Calculated properties

Q: What does DFT (r2SCAN) give for B substituting for Si at the metastable form of the coincidence interface of Si-terminated NiSi2(111) with N-terminated TiN(111) (substituting on the most compressed Si site, one solute atom per 0.88 nm², matched at 7:12 surface cells, rotated by 10.9°, TiN strained by -2.8% and -2.8%) (remark: not checked against measurements; an idealized interface, with no sites tried inside the TiN; the clean interface may be only metastable)?
A: The segregation energy relative to a substitutional site in bulk NiSi2 (negative = favorable segregation) is -0.70 eV.

Task: estimate the DFT (r2SCAN) result for P_Ni at the Σ3 (111)[1-10] STGB in fluorite-structured NiSi2 (one solute atom per 0.88 nm²) (remark: not checked against measurements; the solute relaxes over 1 Å off that site).
Answer: minimum segregation energy over all sites, relative to a substitutional site in bulk NiSi2 (negative if bound) -1.87 eV